Simulation summary

SiBr* → Br* + Si* on Mo(321) by RPBE//rev-vdW-DF2 (remark: the saddle is mainly another motion than the bond's breaking) -> activation energy from the adsorbed reactant 0.35 eV
bare Ir(111), Sn atom (in C6H18N3Sn; bonded to 3 N, and to Ir of the surface) of reacted Sn(NMe2)4 (split into C6H18N3Sn (on Ir) and C2H6N (on Ir)), coverage 0.98 per nm² by r2SCAN+rVV10 (remark: other products may be lower) -> shortest Sn–N bond 2.06 Å, longest Sn–N bond length 2.18 Å, Sn(adsorbate)-Ir(surface) bond distance 2.54 Å, height z (z = 0 at the top heavy atom of the adsorbate-free surface) 2.4 Å
near-interface N-Ga3 dangling bond for Si3N4 on GaN(1-100), 1.0 Å into the GaN from interface 2, total charge 0, reaction: N• + H2 → N-H + H by RPBE (remark: one path at one site in one model; the start was held apart, and is no minimum; a doubtful saddle; no saddle lies above both ends; more than one step, with one saddle converged; not checked against measurements) -> Ea,fwd 0.00 eV
cluster of 6 Ag atoms on the bare InP(110) surface, lowest form found, unreacted with the surface by HSE06+D3(BJ)//r2SCAN+rVV10 (remark: the same calculation in r2SCAN+rVV10 missed its lab check; a larger cell may hold a lower, longer shape) -> binding energy per atom relative to isolated adatoms (positive = bound) 0.53 eV, average energy per atom needed to remove all atoms of the cluster from the surface to vacuum as free atoms 2.31 eV, binding energy relative to separate adsorbed clusters of 4 and 2 atoms (positive if bound) -0.33 eV
gas-phase reaction Ti(NEtMe)4 → Ti(NEtMe)3 + NEtMe by a collision-limit estimate on ωB97M(2)//PBE0-D3(BJ) (remark: not checked against measurements) -> log10(k∞,max/s⁻¹) at 200 °C -17.1, log10(k∞,max/s⁻¹) at 300 °C -10.5, log10(k∞,max/s⁻¹) at 400 °C -5.9
amorphous InGaZnO4 surface with 6.9 OH groups per square nanometer, reaction O-H* + SnMe4 → O-SnMe3* + CH4 (first ligand exchange), 1.16 nm² cell by HSE06-D3(BJ)//r2SCAN+rVV10 (remark: not checked against measurements; one patch of a glass that a learned potential made) -> pre-reaction adsorption energy (negative = energetically favorable) -0.79 eV, energy of reaction ΔEr (reactants and products both separated) -1.38 eV, reaction energy ΔE from non-interacting reactants to adsorbed products, desorption not included -1.39 eV, desorption energy of the gaseous byproduct 0.00 eV
hydroxyl-terminated α-Al2O3(0001) at a bridging OH coverage of 15.3 nm⁻², surface Al atom (bonded to 5 O; 1.4 Å below the adsorbate-free surface's top heavy atom) beside intact adsorbed WF6, coverage 0.73 per nm² by r2SCAN on r2SCAN+rVV10 geometries (remark: a bond of the surface opens) -> Bader effective charge of aluminum in the ground state 2.50 e, Bader charge on Al in the core-hole state, including the charge of the hole 2.96 e
Al(C2H5)2Cl* dissociation into Al(C2H5)Cl* and C2H5* on the Al-terminated θ-CuAl2(001) surface by r2SCAN+rVV10//rev-vdW-DF2 (remark: the same calculation in rev-vdW-DF2 missed its lab check) -> activation energy from the adsorbed reactant 0.27 eV, TS energy vs. gas-phase reactant -1.32 eV